First-principles data

RPBE gives the (0001) surface of hexagonal Ni3In2Ge [P6/mmm, No. 191] (slab: large) an Ead of H using RPBE of -0.50 eV, an Ead of Cl using RPBE of -0.60 eV and a RPBE adsorption energy difference E_ads(H) − E_ads(Cl) of 0.09 eV. RPBE predicts that the (110) surface of cubic ordered Cd0.125Zn0.875Se [F-43m, No. 216] has an Ead of H using RPBE of 1.42 eV. RPBE gives the (20-1) surface of monoclinic Ta2O5 [C2/m, No. 12] an Ead of H using RPBE of 1.16 eV. RPBE predicts that the (100) surface of orthorhombic Ba3PtTe2 [Fddd, No. 70] has an Ead of H using RPBE of 0.20 eV. RPBE gives the (111) surface of cubic Fe3Ni20B6 [Fm-3m, No. 225] an Ead of H using RPBE of -0.49 eV, an energy of adsorption of OH (GGA-RPBE) of -0.01 eV and an energy of adsorption of H minus that of OH using the Hammer–Hansen–Nørskov revised PBE (RPBE) functional of -0.48 eV. RPBE predicts that the (0001) surface of CsPd15S2 [P-3] has an Ead of H using RPBE of 0.05 eV. RPBE predicts that the (0001) surface of hexagonal SrPdAs [P6_3/mmc, No. 194] has an Ead of H using RPBE of -0.34 eV. RPBE gives the (111) surface of cubic Ru8PdZn7Sb8 [Fm-3m, No. 225] an Ead of H using RPBE of -0.22 eV. RPBE predicts that the (110) surface of NiCuZnSn [F-43m] has an Ead of H using RPBE of -0.06 eV. RPBE gives the (010) surface of monoclinic Cu2SiSe3 [Cc, No. 9] an Ead of H using RPBE of -0.25 eV. RPBE predicts that the (001) surface of triclinic Ni26Bi15S16 [P1, No. 1] (remark: relaxed again to a volume 9% larger than its try's) has an Ead of H using RPBE of -0.11 eV. RPBE predicts that the (001) surface of RuSi [I4/mmm] (slab: large) has an Ead of H using RPBE of -0.56 eV.